DFT results

Within r2SCAN+rVV10, HfO₂ in the tetragonal P42/nmc phase with 3.12% anion-site C substitution and compensating vacancies on 3.12% of the O sites (stress-free, Hf32C2O60 cell) (remark: the tetragonal cell is distorted, and is tetragonal only on average) is found to have an average Born effective charge of Hf of 5.19 e, an average Born effective charge of O of -2.65 e and an average Born effective charge of C of -3.45 e.